DFT results

Calculations on a tungsten-on-tantalum substitution in AgTaS3 (Cmcm, orthorhombic) with r²SCAN with HSE06 band edges yield a donor level (+1/0) above Ev of 0.33 eV and a donor level (+1/0) below Ec of 0.06 eV.